Calculations on the reaction O-[C3H9Si]* + RuCpEt(CO)2 → O-Ru(C5H5)(CO)2* + [C3H9Si]Et (RuCpEt(CO)2 = dicarbonyl(cyclopentadienyl)(ethyl)ruthenium) at a full inhibitor layer of (dimethylamino)trimethylsilane (bound by SiMe3(NMe2) + H* → SiC3H9* + C2H7N; 0.7 per nm²) on methylated a-SiO2 (SiOCH model) with 2.8 Si-CH3 and 1.4 OH per nm² (at a gas pressure of 10 Pa, in a 1.45 nm² simulation cell) with transition-state theory on optB88-vdW//r²SCAN+rVV10 (remark: not checked against measurements; a higher saddle may lie on the way; a spectator ligand has slipped on or left its metal; one patch of a glass that a learned potential made; the slab may have a lower form; with estimated vibrations) yield a decadic logarithm of the rate coefficient in s⁻¹ for reaction out of the adsorbed state at 250 °C of -21.9.
Calculations on an O atom (bonded to 3 In and 1 Zn; 3.39 Å from the defect) at interstitial H (charge -1; as a hydroxyl; nearest metals In at 2.5 Å, In at 2.5 Å, In at 2.6 Å, Zn at 2.9 Å and Ga at 3.1 Å) in amorphous InGaZnO4 with HSE06 on r²SCAN geometries (remark: such values missed their lab check; a learned potential made the glass; metals trap two of the electrons, and in HSE06 such forms are almost never as stable as charge +1; includes a lasting rearrangement of the glass) yield a ¹⁷O quadrupolar coupling constant C_Q of 4.78 MHz.
Calculations on the Zn(C2H5)F adsorbate on Ru(0001) with optB88-vdW//rev-vdW-DF2 (remark: the same calculation in rev-vdW-DF2 missed its lab check on binding energies) yield a G_ads (harmonic), 10 Pa, 200 °C of -0.34 eV, a G_ads (harmonic), 10 Pa, 300 °C of -0.10 eV and a G_ads (harmonic), 10 Pa, 400 °C of 0.14 eV.
Calculations on tantalum cluster (n = 6) on a bare monoclinic-phase HfO2(-111) substrate (unreacted adsorbed state) with PBEsol (remark: the same calculation in r2SCAN+rVV10 missed its lab check; the flat form isn't level) yield an energy of the heaped or upright form less the flat-lying form of -1.58 eV.